Crystal & Space group & Case & Functional & Result \\
\hline
ScHf2Rh4Zn & R-3m & (10-10) surface, 3.9 Å film & r2SCAN meta-GGA & work function 3.8 eV \\
RbICl & P-1 & K substituting for Rb, 1 in 10 & r2SCAN meta-GGA & calculated widest gap near the Fermi level 2.284 eV; calculated gap between filled and empty levels 2.284 eV \\
(110)-oriented tetragonal Pt$_4$Pd$_4$Zn surface & I4/mmm & film 17.4 angstroms in thickness & HLE17 & work function 5.8 eV \\
(010)-oriented orthorhombic TiMoAl$_2$ surface & Imm2 & film 10.5 angstroms in thickness & r2SCAN+D3(BJ)-ATM & surface energy 2.2 J/m² \\